First-principles data

[r²SCAN] Al₅Cu₂NiIr₂ in Cm, monoclinic: calculated Eg = 0.00 eV
[HSE12] Rb2CaHgF6 in Fm-3m: calculated Eg = 5.84 eV
[GGA-PBEsol] Ag₅FCl₄ in I4/mmm, tetragonal, +2.4% biaxial strain in the (001) plane: calculated Eg = 0.30 eV
[HSE] Cu₄Ag₃Rh in P2/m, monoclinic, +1.6% biaxial strain in the (001) plane: calculated Eg = 0.00 eV
[HISS] Ta2Ni2AlIn in P-4m2, on the lattice of Ta2Pt2AlIn: calculated Eg = 0.38 eV
[HSEsol] AlNiCl₆ in C2/m, monoclinic, +4.5% biaxial strain in the (100) plane, other dimensions held: calculated Eg = 0.87 eV
[GW (G0W0 from r2SCAN)] RuLaBa₂O₆ in R-3, rhombohedral: calculated Eg = 1.87 eV
[HSE] In₃GaN₂Sb₂ in Pm, monoclinic, -1.2% uniaxial strain along [001]: calculated Eg = 0.00 eV
[DD-r2SCANH] C₅H₄N₂O₂ in P2₁/m, monoclinic, at 4 GPa: calculated Eg = 5.64 eV
[GAM] B2 InPd, +2.4% biaxial strain in the (110) plane: calculated Eg = 0.00 eV; vs lab value: unstrained InPd (B2, Pm-3m): band gap = 0 eV (a metal, no gap)
[HSE] TiLa₂N₂S₂ in I4/mmm, tetragonal: calculated Eg = 1.29 eV
[DD-r2SCANH] C₆H₂₈N₆S₆Sn₂ in P-1, triclinic: calculated Eg = 5.18 eV
[LDA] Sn₃TiSSe₇ in P3m1, trigonal, +1.5% biaxial strain in the (0001) plane (remark: doubtful: the gap is so narrow that the bands may be crossed or inverted): calculated Eg = 0.14 eV
[GGA-PBEsol] Ca₄TeSF₄ in Cmmm, orthorhombic: calculated Eg = 2.38 eV
[LDA] SnGeS₂Se₂ in Cm, monoclinic: calculated Eg = 0.32 eV
[GGA-PBEsol] LaPtGa2 in Cmmm, -1.5% biaxial strain in the (010) plane: calculated Eg = 0.00 eV
[HSE] Cd₃BeSeTe₃ in Amm2, orthorhombic, on the lattice of BeZn3SeTe3: calculated Eg = 2.26 eV
[GW (G0W0 from HSE06)] cubic MnKCl₃, -2% biaxial strain in the (111) plane: calculated Eg = 6.68 eV
[r²SCAN] HfSc₅N₆ in C2/m, monoclinic, -0.5% uniaxial strain along [100]: calculated Eg = 0.00 eV
[r²SCAN] HfHg₃Se₂Br₆ in P2₁/c, monoclinic: calculated Eg = 2.47 eV
[PBE0] Hf2ZrSnS8 in P1, P1 order: calculated Eg = 2.16 eV
[optB86b-vdW] SnSeTe in I2₁2₁2₁, orthorhombic, on the lattice of GeSeTe: calculated Eg = 0.56 eV
[GGA-PBEsol] Al₂Ni₃PdTa₂ in P3m1, trigonal, on the lattice of Zr2PdNi3Al2: calculated Eg = 0.00 eV
[GW (G0W0 from r2SCAN)] NbAlO₄ in P2₁2₁2, orthorhombic, -1% biaxial strain in the (100) plane: calculated Eg = 3.89 eV
[HSE06+D3(BJ)] W₃TaS₅Te₃ in P3m1, trigonal, -1.5% biaxial strain in the (0001) plane: calculated Eg = 0.00 eV
[SCAN] ZrHfSe₂Te₂ in P-3m1, trigonal, -1% biaxial strain in the (0001) plane: calculated Eg = 0.00 eV
[HLE16] ZrIn₂Se₃ in P2₁/m, monoclinic, +1.2% biaxial strain in the (010) plane: calculated Eg = 0.25 eV
[r²SCAN] β-WB, +1.6% uniaxial strain along [010]: calculated Eg = 0.00 eV; vs lab value: unstrained WB (β, orthorhombic Bf CrB-type, Cmcm): band gap = 0 eV (metallic, no gap)
[HSE] Nb₄Li₄SO₇ in Cm, monoclinic, +2.25% biaxial strain in the (001) plane: calculated Eg = 2.03 eV
[HSE03+SOC] Zr4Ta2SiC4 in C2/m, at 4 GPa: calculated Eg = 0.00 eV
[WC] BiTiZr₂ in Cmcm, orthorhombic, -2.25% uniaxial strain along [001], other dimensions held: calculated Eg = 0.00 eV
[PBE0] CuIn3Sb2Te2 in P-4m2 (remark: doubtful: the run may have ended in a false, metastable or unconverged electronic or spin state): calculated Eg = 0.00 eV